Computed values

Formula, Symmetry, Functional, Result
ordered Cs₁.₅Rb₀.₅NaBi, "P3m1, #156", r2SCAN+rVV10, mean atoms-in-molecules (AIM) charge on Cs 0.61 e; mean atoms-in-molecules (AIM) charge on Rb 0.68 e; mean atoms-in-molecules (AIM) charge on Na 0.74 e; mean atoms-in-molecules (AIM) charge on Bi -1.99 e
Cs3BiU2S9, P-3m1, r2SCAN+rVV10, electron DOS mass mde 27 m₀; electron effective density of states (Nc) at 300 K 3.5e+21 per cm³; CB1–CB2 separation 0.00 eV; hole mass 0.74 m₀; valence-band density-of-states effective mass 3.5 m₀; valence-band effective DOS at 300 K 1.6e+20 per cm³
ordered Ni₃Sn₀.₇₅Ge₀.₂₅, "P4/mmm, #123", r2SCAN, calculated bandgap energy 0.00 eV
SrYAu₂, "P4/mmm, #123", r2SCAN, reflectance at 450 nm 31 %; reflectance at 550 nm 38 %; reflectance at 633 nm 55 %; reflectance at 650 nm 58 %
Ca3Y5S8, R-3m, r2SCAN, real dielectric function ε1(633 nm) -3.0; imaginary part of the dielectric function at 633 nm 1.3
Ag₃TcCl₈, "C222, #21", HSE06, calculated bandgap energy 0.00 eV
FrLaTe₄, "P4/nbm, #125", r2SCAN+rVV10, ΔHf -1.19 eV atom⁻¹
LaNiGa₂, "Cmmm, #65", r2SCAN, "CIELAB lightness 74; a* 2; CIELAB yellow-blue coordinate b* 1; CIE 1976 a,b chroma 2"